DFT results

hexagonal LiIBr2 [P63/mmc], -1% uniaxial strain along [1-100]; r²SCAN (remark: without LO-TO splitting); highest Γ-point phonon frequency 259 cm-1
rhombohedral ZnReO3 [R-3]; HSE; heat of formation -1.30 eV atom⁻¹
tetragonal Nb4Mn [I4/m], +3% biaxial strain in the (001) plane; HISS (remark: without LO-TO splitting); highest Γ-point phonon frequency 240 cm-1
normal spinel Zn2SnO4 [Fd-3m], on the lattice of Zn2PbO4; GGA-PBEsol; min. optical phonon freq. at Γ (imag. as negative) 100.5 cm-1
monoclinic Sn3Si3GeC3 [Cm]; r²SCAN; mean atomic volume 17.0 Å^3/atom
orthorhombic Sc2CuAl [Amm2]; PET-OMAD-S (machine-learned potential); min. optical phonon freq. at Γ (imag. as negative) 128.0 cm-1
WGeSi [Cmmm]; LDA; heat of formation -0.21 eV atom⁻¹
rhombohedral Y2GaC [R-3m]; GGA-PBEsol; second-order elastic constant C13 49.52 GPa; second-order elastic constant C33 78.60 GPa; second-order elastic constant C44 42.68 GPa; Poisson's ratio ν_H in the Hill approximation 0.283; polycrystalline P-wave velocity 4.733 km s⁻¹; aggregate shear-wave velocity V_S 2.602 km s⁻¹